Computed values

crystal	space group	case	method	remark	result
rhombohedral CuNaI2	R-3m	-	GGA-PBEsol	-	calculated Eg (direct) 1.511 eV
trigonal NbS2	P-3m1	-	LDA	-	volume per atom 17.8 Å3/atom
orthorhombic CoFeF4	Cmmm	uniaxially strained by -1.6% along [010]	HSE06	-	maximum local spin moment 3.731 μB
Hf4P2Se3SCl2	-	sheet	HSE06@PBE	doubtful	VBM depth below vacuum 5.51 eV